Computed values

## MgLi2SiTe4 (I-42m)
GGA-PBEsol results
K_0: 29 GPa

## GeLaMn₂Si (I4mm, tetragonal)
PET-OMat-S (machine-learned potential) results
softest optical mode frequency at q = 0 (negative if unstable): 137.2 cm^-1

## N₅TiY₄ (I4/m, tetragonal)
HSE results
remark: doubtful: it includes the strain energy of another functional's geometry
formation energy: -1.78 eV per atom

## C₇H₃F₂As (P2₁/m, monoclinic)
TASK results
m_e*: 3.90 m_0

## Al₄V₅ (I4/mmm, tetragonal)
PET-OMat-S (machine-learned potential) results
volume: 14.3 A^3/atom

## S₂Se₂Te₂Zr₃ (P3̄m1, trigonal), +2% biaxial strain in the (0001) plane
r²SCAN+D3(BJ) results
energy difference ΔE with respect to the unstrained lattice: 6.929 meV/atom
mean biaxial stress (tension positive): 2.235 GPa

## BrCu₃I₂ (Imm2, orthorhombic)
r²SCAN results
m_h* (harmonic average over directions): 0.550 m_0
shear modulus (VRH average): 14.93 GPa
E_VRH: 40.37 GPa
Hill-averaged Poisson ratio: 0.351
longitudinal sound velocity v_l (polycrystalline): 3.398 km s⁻¹

## Cd₆HgTe₇ (R3m, rhombohedral)
r²SCAN results
density: 5.930 g/cm^3
average nearest-neighbor distance: 2.842 Å
unit-cell parameter a: 4.644 Å
c-axis length: 79.53 Å
average distance from the Hg site to its 4 nearest neighbors: 2.847 Å

## Be₂Hg₂MgTe₅ (R3m, rhombohedral), at 2 GPa
r²SCAN results
relative change in volume ΔV/V_0: -4.039 %

## Co₉CuNbW (R3m, rhombohedral)
r²SCAN results
computed bandgap energy: 0.00 eV

## Rb2MoWCl12 (R-3m), +1.5% biaxial strain in the (0001) plane
GGA-PBEsol results
volume: 28.0 A^3/atom

## CH₄N₂Se (P2₁2₁2, orthorhombic)
DFT-LDA results
m_e*: 1.26 m_0

## C2H6Zn (P21/c), at 3 GPa
B3LYP results
computed bandgap energy: 5.94 eV

## Mg2CdZnTe4 (Cm)
PET-OMAD-S (machine-learned potential) results
volume: 32.2 A^3/atom

## AlFe₆Ge₂ (P6̄2m, hexagonal)
GGA-PBEsol results
formation energy: -0.10 eV per atom

## AuPt₃Zn₄ (P4/mmm, tetragonal), +1% uniaxial strain along [100]
GGA-PBEsol results
average DOS within approximately ±0.2 eV of the Fermi level: 0.244 states/eV per atom
energy difference ΔE with respect to the unstrained lattice: 0.532 meV/atom
tension-positive uniaxial stress: 1.341 GPa